Computed values

crystal  symmetry  system  method  remark  result
InGaZnO4  P2/m  Al on Ga's site next to interstitial F, with its cations ordered, net spin 3 μB at charge +2 and 2 μB at charge +1  DD-r2SCAN  the same atoms are lower as another defect; such values missed their lab check  vertical emission energy if radiative (electron capture at charge +2) 1.93 eV; vertical photoionization energy (hole release from charge +2) 2.15 eV
Cu  No. 225  vacancy-assisted Sb migration, substitutional on the Cu site, paired with V_Cu  RPBE on r2SCAN geometries  not checked against measurements  migration barrier (in all three dimensions) 0.75 eV; top of the highest hop in which the guest moves (above the lowest guest-vacancy pair) 0.47 eV; solute-vacancy binding energy (positive if they attract) 0.36 eV
Ir(EtCp)(COD)/O₃/H₂ thermal ALD process for Ir on Ir(211)  -  doses: 10 Pa for 2 s then 100 Pa for 10 s then 100 Pa for 10 s, with 5 s purges, cod: 1,5-cyclooctadiene  a mean-field microkinetic model on optB88-vdW//rev-vdW-DF2 (worse than guessing on published processes)  this model missed its lab check; every site acts as a step edge in the model; the precursor already loosens a ligand as it lands; the model has no sink for the precursor's carbon, so any that stays limits growth; etching; that may be false, as this functional puts deposition too far uphill; the outcome rests on a by-product's vapour pressure, which is very unsure; etching may be this functional's error  net Ir growth per cycle (400 °C) -0.72 atoms/nm²
Be-substituted 3C-SiC (F-43m) at a doping level of 1.5×10²¹ atoms/cm³ (3.12% of C lattice positions)  -  neutral impurities periodically arranged on sites of -42m symmetry, undoped crystal's r2SCAN cell dimensions, no spin-orbit interaction  HSE06 on r2SCAN geometries  not checked against measurements; another form is close in energy, and other methods may prefer it  shift of the conduction band edge on doping (aligned at the host's cores) 0.101 eV; spectral weight kept by the conduction band edge 96 %; share of the conduction band edge on Be 1.8 %; spin splitting of the conduction band edge (minority minus majority) 0.045 eV
HfO₂ (amorphous, 6.7 surface OH per nm²)  -  Ge atom (in Cl3Ge; bonded to 3 Cl, and to O of the surface) of reacted GeCl4 (split into Cl3Ge (on O) and Cl (on Hf)), surface coverage 0.84 nm⁻²  PBEsol ΔSCF on r2SCAN+rVV10 geometries  its lab check passed, but had no case like this; one small patch, and a learned potential made the glass; a 3p hole stands in for the 3d one; other products may be lower  core-level Ge 3d5/2 binding energy (from the vacuum level of the adsorbate-free surface, calibrated to one measured line) 37.12 eV
amorphous In-Ga-Zn-O (In:Ga:Zn = 1:3:6)  -  Zn atom (bonded to 4 O at 1.92 to 2.11 Å) (the lower in coupling of 2 such), no defects, quench #7  HSE06 on r2SCAN geometries  such values missed their lab check; a learned potential made the glass  quadrupole coupling C_Q of ⁶⁷Zn 28.4 MHz
Si(111), with one H on each top Si atom  -  etch step (*Si)3SiI + I(g) → (*Si)2SiI2 + *Si• (I• breaking the Si-Si back bond), 1.15 nm² cell  r2SCAN+rVV10  not checked against measurements; without the halogen atom's spin-orbit coupling  adsorption energy before reaction (negative if bound) -0.48 eV
polar orthorhombic (Pca21) Hf0.5Zr0.5O2 with Y on 3.12% of the cation sites and F on 1.56% of the anion sites  -  stress-free, one quasi-random Zr16Hf15YO63F cell, uniform polarization reversal through the tetragonal structure  r2SCAN+rVV10  this method missed its lab check; real films switch at far lower fields  intrinsic coercive field from the path's steepest slope (forward) 13.5 MV/cm; intrinsic coercive field from the path's steepest slope (backward) 13.9 MV/cm
CaO(211) surface  No. 225  15.6 Å thick slab, relaxed (1×1) surface cell, cleaved between planes 0.98 Å apart, both surfaces terminated by Ca and O, O atom 1.27 Å below the topmost atom  r²SCAN  -  outward displacement from the bulk site 0.14 Å; lateral displacement from the bulk site 0.20 Å; Bader charge -1.48 e; shortest O-Ca distance 2.182 Å
GeF₃-NH₂ + H2O reaction (aq, Ge–N cleavage, cluster model of oxidized Ge nitride surface)  -  3 additional explicit water molecules, pure water, associative mechanism  ωB97M-V/C-PCM//B3LYP-D4  this method missed its lab check  Gibbs energy of the fourth transition state relative to the separated reactants (Ge-O forms, 25 °C) -47.6 kJ/mol; Gibbs energy of the fourth intermediate relative to the separated reactants (adduct, 25 °C) -83.3 kJ/mol; Gibbs energy of the fifth transition state relative to the separated reactants (Ge-N breaks and H transfer, 25 °C) 1.4 kJ/mol; Gibbs energy of the product complex relative to the separated reactants (25 °C) -93.1 kJ/mol
AlN  -  H–Ti defect pair (Hᵢ–Ti_Al), net magnetization 0 μB (q = +2), 1 μB (q = +1), metastable geometry for q = +1  HSE  one charge is never the lowest (negative U); the pair isn't bound at some charges; such barriers missed their lab check, and real ones can be far lower  Marcus capture barrier (electron capture at charge +2) 0.81 eV; classical capture barrier from the configuration-coordinate curves (hole capture at charge +1) 1.54 eV; Marcus capture barrier (hole capture at charge +1) 1.37 eV
the second transition state in the aqueous cleavage of the Ta-O bond of TaO(OH)2-OTaO(OH)2 (a cluster model of Ta2O5) by H3PO4  -  no further explicit waters, etchant at 1 mol/L, a path on which the metal first binds the new group; at this point: Ta-O forms  ωB97M-V/SMD//B3LYP-D4  -  Ta-O Wiberg bond order (bond to the leaving group) 0.78; intrinsic atomic orbital charge on the central Ta 2.04 e; intrinsic atomic orbital charge on the leaving O -0.81 e; Ta-O Wiberg bond order (forming bond) 0.07
hydroxylated (010) surface of β-Ga₂O₃ with terminal and bridging OH densities of 5.8 and 5.8 nm⁻², respectively  -  reaction O-H* + Hf(NEtMe)4 → O-Hf(NEtMe)3* + HNEtMe (first ligand exchange), slab model with a 1.37 nm² lateral cell  r2SCAN+rVV10  this method missed its lab check on barriers; a barrierless path may exist; a lower path may exist; the path ends above the lowest product, and the step's own rise may be far lower  overall barrier (largest rise from any state to a later one, desorption included) 0.92 eV
interstitial Mn impurity in hydrogenated silicon carbonitride dielectric (amorphous SiCN:H, [H] = 39 at.%)  -  in charge state +1, EF = (E_VBM + E_CBM)/2, averaged over the most favourable site per cell  r2SCAN+rVV10 on r2SCAN geometries  not checked against measurements; the glass is a bond-switching model  solution energy (against bulk Mn) 2.02 eV; solution energy (against a free Mn atom) -1.43 eV
Br_S-doped HfS₂ (P-3m1) at 2.08% site fraction, 6.2×10²⁰ Br/cm³  -  bulk layered material, ordered neutral dopants, lattice constants fixed at pristine r2SCAN+rVV10 values, SOC neglected  LAK on r2SCAN+rVV10 geometries  not checked against measurements  shift of the valence band edge on doping (aligned at the host's cores) -0.054 eV; spectral weight kept by the valence band edge 98 %; share of the valence band edge on Br 1.0 %; shift of the conduction band edge on doping (aligned at the host's cores) -0.027 eV; spectral weight kept by the conduction band edge 90 %; share of the conduction band edge on Br 0.2 %
gaseous Zr(NHMe)(NMe2)3  -  name: tris(dimethylamido)(methylamido)zirconium  ωB97M-V//ωB97X-D3(BJ)  not checked against measurements; the ion is at best metastable  adiabatic electron affinity -0.43 eV; anion vertical detachment energy 0.36 eV